First-principles data

* (011)-oriented orthorhombic RhAlLa2O6 surface (space group Pmc21): DFT-r2SCAN (remark: may be polar) surface energy 1.65 J/m^2
* Li3Sr2Bi (space group R-3m), (10-17) surface: r²SCAN+rVV10 surface energy 0.48 J/m^2
* trigonal Si7C7F (space group P-3m1): r²SCAN+rVV10 V/N 10.5 Å3/atom
* monoclinic InScAuAgO4 (space group P21/m): DFT-HSE06 V/N 14.3 Å3/atom
* (010)-oriented monoclinic PaInSr2O6 surface (space group P21/c): DFT-r2SCAN surface energy 1.19 J/m^2
* Zn4B6O13 (space group I-43m): DFT-r2SCAN E_f -2.29 eV/atom
* orthorhombic CaTaO2N (calcium tantalum oxynitride) (space group P212121): HSE06+D3 E_f -2.56 eV/atom
* Fe2C (space group Pnnm), (011) surface: DFT-r2SCAN work function φ 4.27 eV
* (310)-oriented orthorhombic Al2ZnAs2Te surface (space group C2221): DFT-r2SCAN valence band maximum below the vacuum level 5.52 eV
* V7(BO3)8 (space group P1): r²SCAN+U V/N 9.2 Å3/atom
* Zr24IrO47 (space group P1): DFT-r2SCAN bulk modulus 189 GPa
* trigonal ZrHfN (space group P3m1): DFT-r2SCAN volumetric mass density 9.85 g/cc, formation energy ΔE_cp relative to the most competing phases 20 meV per atom, cohesive energy (E_coh) 6.96 eV/atom, Fermi-level density of states 0.82 per eV per atom
* (100)-oriented cubic In7Pd16Lu6 surface (space group Fm-3m): DFT-r2SCAN surface energy 1.35 J/m^2
* tetragonal Ti2Sr2BaO7 (space group I4/mmm): DFT-HSE06 computed band-gap energy 3.38 eV
* tetragonal Ir3ThRbGe3 (space group P4/nmm): r²SCAN+rVV10 volumetric mass density 10.03 g/cc, formation energy ΔE_cp relative to the most competing phases 67 meV per atom, cohesive energy (E_coh) 5.87 eV/atom, Fermi-level density of states 0.35 per eV per atom
* BaNb2O3 (space group Cmcm), (010) surface: DFT-r2SCAN surface energy 0.46 J/m^2